Computed values

RPBE on rescaled rev-vdW-DF2 geometries gives Sn in place of one Rh atom 4.3 Å below the Rh(111) surface (remark: the same calculation in rev-vdW-DF2 missed its lab check on pure metals) a substitution energy (Sn taken from solid α-Sn, Rh returned to solid Rh) of -0.40 eV.